Simulation summary

Ca2ZnAs2 (No. 36) was studied in r2SCAN, where its rms displacement at 298 K (Ca, a) equals 0.098 Å, its rms displacement at 298 K (Ca, b) equals 0.107 Å, its rms displacement at 298 K (Ca, c) equals 0.114 Å, its rms displacement at 298 K (Zn, a) equals 0.091 Å, its rms displacement at 298 K (Zn, b) equals 0.109 Å and its rms displacement at 298 K (Zn, c) equals 0.117 Å.

Within r²SCAN+U, Mg(VO)2(PO4)2 (No. 12) is found to have a rms displacement at 298 K (Mg, a) of 0.074 Å, a rms displacement at 298 K (Mg, b) of 0.098 Å, a rms displacement at 298 K (Mg, c) of 0.088 Å, a rms displacement at 298 K (V, a) of 0.078 Å, a rms displacement at 298 K (V, b) of 0.067 Å and a rms displacement at 298 K (V, c) of 0.060 Å.